Calculated properties

A Ni atom (in C5H5Ni; bonded to 5 C, and to O of the surface) of the adsorbed product of the step O-H* + NiCp2 → O-Ni(C5H5)* + CpH on (101) surface of α-cristobalite SiO2 with a single-silanol density of 4.9 nm⁻² (adsorption density 0.61 nm⁻²) was studied in PBEsol ΔSCF on r²SCAN+rVV10 geometries (remark: not checked against measurements; the product may have lower forms; less sure, as electrons probably drifted into a level that the hole pulls down; about the mean of a spin-split line; functionals disagree widely; less sure for a transition metal in a compound), where its XPS chemical shift of Ni 2p3/2 vs. Ni bonded to 4 C in Ni(CO)4(g) equals -1.52 eV.
Within r²SCAN on PBEsol geometries, Os on Ta's site at the 1/2⟨111⟩ 71° mixed dislocation in Ta [Im-3m] (Burgers vector 1/2⟨111⟩, line along ⟨111⟩, glide plane (110), one defect per 8.5 Å of line) (remark: this method missed its lab check) is found to have a defect–dislocation interaction energy, with attraction counted as positive of 0.18 eV.
oxygen-deficient ferroelectric o-phase Hf0.5Zr0.5O2 (Pca2_1), uncompensated, O-site vacancy fraction 1.56% ((111) layer, 0% biaxial strain, one quasi-random Hf16Zr16O63 structure, lowest polarization-inversion path found with no constraint on the path, 32 formula units) was studied in PBEsol (remark: not checked against measurements; a path that begins at a vacancy wasn't tried), where its activation barrier for ferroelectric switching equals 56.5 meV per formula unit.
Within r2SCAN, an O atom (bonded to 3 Ga; 2.81 Å from the defect) at an O vacancy (charge 0; the missing O was bonded to 3 Ga; nearest metals Ga at 1.4 Å, Ga at 1.6 Å, Ga at 2.6 Å, Ga at 3.3 Å and Ga at 3.3 Å) in non-crystalline Ga-Zn oxide of metal composition Ga:Zn = 5:1 (remark: such values missed their lab check; a learned potential made the glass; includes a lasting rearrangement of the glass) is found to have a ¹⁷O QCC (C_Q) of 5.98 MHz and a quadrupolar asymmetry parameter ηQ of 0.58.